First-principles data

With SevenNet-l3i5 (machine-learned potential), we obtain for monoclinic Hf7TiC5 [Cm] a polycrystalline shear modulus in the Voigt-Reuss-Hill approximation of 83.41 GPa, a Young's modulus (Voigt–Reuss–Hill average) of 214.9 GPa, a maximum phonon frequency at Γ (simulation cell) of 657.5 cm-1, an E_mix (ref. Hf8C5 and Ti8C5, both R-3m) of 12.38 meV/atom, a νH of 0.288 and a polycrystalline P-wave velocity of 4.947 km/s.
With DFT (PBEsol), we obtain for Sn substituting for Zn in Zn [Fm-3m] (1 in 27) a substitution energy E_sub of 0.6 eV.
Calculations on a (001) slab of wolframite-type NiWO4 (7.4 Å thick) with DFT (PBEsol) yield a largest on-site spin moment of 1.479 Bohr magnetons.
With hybrid DFT (HSE06), we obtain for zinc-blende AlP [F-43m] a calculated band gap of 2.3 eV. Experiment gives it a band gap of 2.45 eV (zincblende, 298 K, indirect).